Simulation summary

Sm₂US₅ in No. 62 by r²SCAN -> rms atomic displacement of samarium per Cartesian direction at 0 K 0.035 Å, rms atomic displacement of uranium per Cartesian direction at 0 K 0.030 Å, rms atomic displacement of sulfur per Cartesian direction at 0 K 0.051 Å
Zr6Ir7Ga16 in Fm-3m by r²SCAN (remark: has imaginary modes; without LO-TO splitting) -> maximum zone-center phonon frequency (no LO-TO splitting) 271 cm-1
Dy₃GaS₆ in No. 36, evaluated at temperature T = 300 K by r²SCAN -> frequency at 50% cumulative lattice thermal conductivity 38 cm-1, frequency at 90% cumulative lattice thermal conductivity 85 cm-1
YBO2Se in Cmc21, electrons by r2SCAN+SOC -> thermopower at 600 K for a doping level of 1e+18 cm⁻³ -687 μV K⁻¹, thermopower at 600 K for a doping level of 1e+19 cm⁻³ -489 μV K⁻¹, thermopower at 600 K for a doping level of 1e+20 cm⁻³ -294 μV K⁻¹, thermopower at 600 K for a doping level of 1e+21 cm⁻³ -119 μV K⁻¹
La₃CuSiSe₇ in No. 173 by HSE -> ε_inf 7.17, RI 2.68, optical birefringence 0.053, below-gap reflectance 0.208, electronic polarizability 48.7 Å³ per formula unit
Sn₂O₃ in No. 12 by r2SCAN+rVV10 -> maximum phonon wavenumber 707 cm-1, ωLO,max at Γ 705 cm-1
ordered In₀.₂₅Ga₀.₇₅As in No. 215 by r2SCAN+rVV10 and r2SCAN -> electron polaron coupling constant α 0.055, e⁻ polaron binding energy 1.8 meV, polaron mass for electrons 0.043 m0, hole polaron coupling constant (Froehlich alpha) 0.169, polaron binding energy Ep (holes) 5.6 meV, h⁺ polaron eff. mass 0.45 m0
As2SO6 in P21212 by r2SCAN and r2SCAN+rVV10 -> low-frequency dielectric constant 10